## AlBP2 (P3m1, No. 156), (11-20) surface, 7.0 Å thick film
PBE results
remark: doubtful: it includes the strain energy of another functional's geometry
surface energy: 0.54 J m-2

## WMoTe4 (C2/m, No. 12), sheet, 1-layer slab
rev-vdW-DF2 results
CBM depth below vacuum: 3.89 eV

## monoclinic AlNbO4, (1 0 0) surface, 11.6 Å thick film
PBE results
computed minimum direct energy gap: 3.389 eV

## Mg3ZnO4 (Pm-3m, No. 221), V_Mg (q = 0) center, cell size N_atoms = 32
PBEsol results
remark: doubtful: the moment doesn't fit the electron count, so bands are partly filled on this k-mesh
computed widest DOS gap near the Fermi level EF: 2.485 eV
computed HOMO-LUMO gap: 0.000 eV

## Hf2TiSnS8 (Cm, No. 8), sheet, 2-layer
PBE+D3(BJ) results
me*: 0.35 m_e

## RuNiSi2 (Pmn2_1, No. 31)
SevenNet-0 (machine-learned potential) results
remark: without LO-TO splitting
highest-frequency Γ mode without LO–TO splitting: 367 cm^-1

## Mg3Zn2O5 (C2/m, No. 12), V_O (q = 0) center (next to 2 Mg and 4 Zn), cell size N_atoms = 30
PBEsol results
mean outward displacement of first-shell atoms from the defect site: -0.068 Å
greatest distance moved by any host atom: 0.142 Å

## In3Ga3Se2STe3, sheet
PBEsol+D3(BJ) results
remark: doubtful
CBM depth below vacuum: 4.50 eV